First-principles data

Compound  Symmetry  Case  Functional  Remark  Lowest optical phonon at the zone centre (negative if imaginary) [cm⁻¹]
Pb<sub>2</sub>LaNaO<sub>6</sub>  I-42m, tetragonal  -  MACE-MPA-0 (machine-learned potential)  -  -161.2
PbGaTi<sub>6</sub>  P-6m2, hexagonal  -  PBE  -  92.37
Cu<sub>2</sub>BaS<sub>2</sub>  I4/mmm, tetragonal  under uniaxial strain of +2% in the [100] direction  PET-MAD-S 1.6 (machine-learned potential)  -  67.47
WS2  P63/mmc  +4.5% uniaxial strain along [1-100]  r²SCAN+rVV10  -  23.45
CrBr<sub>3</sub>  R-3, rhombohedral  -  rVV10  -  70.32
TiHfN<sub>2</sub>  P4/mmm, tetragonal  -  PBE  -  203.8
cubic TiSrO<sub>3</sub>  -  under uniaxial strain of +1% in the [111] direction  rigid-ion Morse (force field)  -  161.1
B1 PbSe  -  under uniaxial strain of +2% in the [110] direction  LDA  -  11.94
LaSO  Cmce  -0.75% uniaxial strain along [100]  r2SCAN  -  108.1
PtSn<sub>3</sub>S<sub>8</sub>  R-3m, rhombohedral  (0001) biaxial strain, ε = +1.6%  PET-OMAD-S (machine-learned potential)  -  59.24
C15 Al<sub>2</sub>Ca  Fd-3m, cubic  0.5 GPa  CHGNet 0.3.0 (machine-learned potential)  -  107.2
PtTiSi  Pnma, orthorhombic  -4.5% equibiaxial strain in (001), other strain components zero  PBEsol  -  97.17
Zn<sub>2</sub>PCl  P3m1, trigonal  -  PET-OMAD-S+D3(BJ) (machine-learned potential)  -  45.38
Pt<sub>4</sub>BC  I4/mmm, tetragonal  -  PET-OMat-S (machine-learned potential)  -  -310.4
CrTiC<sub>2</sub>  P4/mmm, tetragonal  -  PET-OMat-S (machine-learned potential)  -  188.1
body-centered tetragonal ZnO  -  under uniaxial strain of +2% in the [001] direction  SevenNet-l3i5 (machine-learned potential)  -  49.60
NbMoN2  P-3m1  -  MACE-MPA-0 (machine-learned potential)  -  127.2
MgHgS<sub>2</sub>  P3m1, trigonal  [0001] axis strained by +2%, remaining dimensions unchanged  PBE  -  50.51
HfTiSi<sub>2</sub>  Pmmm, orthorhombic  -  PBE  -  42.85
Nb2CuAl  Pmmm  +1% biaxial strain in the (001) plane  r2SCAN  -  108.7
alpha-Mg  -  (11-20) biaxial strain, ε = -3.6%  rVV10  -  123.6
CrAl2B2  Imm2  -  MACE-MPA-0 (machine-learned potential)  doubtful: it relaxed to a cell whose proportions differ from the given one's by over 8%  139.4
TiLi<sub>4</sub>S<sub>3</sub>O  Cmc2<sub>1</sub>, orthorhombic  -  SevenNet-l3i5 (machine-learned potential)  -  36.17
SnBi  I-4m2  +1.2% biaxial strain in the (100) plane  PBE  -  37.26
2H-GaSb  -  (10-10) biaxial strain, ε = +2%  PBEsol  -  41.31
GaInN<sub>2</sub>  P3m1, trigonal  shear strain of +3.6% between the [0001] and [1-100] directions  GFN1-xTB (tight binding)  -  78.44
HfSi<sub>4</sub>C<sub>5</sub>  P3m1, trigonal  -  GFN1-xTB (tight binding)  -  55.49
antifluorite Li<sub>2</sub>Te  -  -  r²SCAN+D3(BJ)  -  265.5
Zr<sub>4</sub>HfO<sub>10</sub>  I4/m, tetragonal  +1.5% equibiaxial strain in (100), other strain components zero  SevenNet-l3i5 (machine-learned potential)  -  -36.10
W2Se3Te  P-3m1  -  PBE+D3(BJ)  -  17.13
Cu<sub>3</sub>Zn<sub>7</sub>  C2, monoclinic  -  PET-OMat-S (machine-learned potential)  -  85.59
Cu<sub>2</sub>O  Pn-3m, cubic  -  PBEsol  -  64.56